compound, symmetry, theory, density [g/cm³], E_hull (compound itself excluded from the hull) [meV per atom], crystal binding energy relative to isolated atoms [eV/atom]
Rb2Pd3Te4, Fddd, DFT-r2SCAN, 5.75, -26, 3.28
InI2Cl, I4/mmm, r2SCAN+rVV10, 4.85, 168, 2.44